Computed values

Q: What does HSE06-D3(BJ)//r2SCAN+rVV10 give for the reaction O-GeH3* + NH3 → O-GeH2(NH2)* + H2 (co-reactant's ligand exchange; following O-H* + Ge2H6 → O-GeH3* + GeH4; the grafted Ge is bonded to one O of the surface; GeH3 = germyl) on OH-terminated α-cristobalite SiO$_{2}$(101) with 4.9 OH nm⁻² as single silanols (cell area 1.63 nm²) (remark: not checked against measurements)?
A: The adsorption energy E$_{ads}$ of the reactant (negative = exothermic) is -0.71 eV, the reaction energy from separated reactants to separated products is -0.31 eV, the E(adsorbed products before desorption) − E(separated reactants) is -0.39 eV and the energy of desorption of the volatile reaction product is 0.07 eV.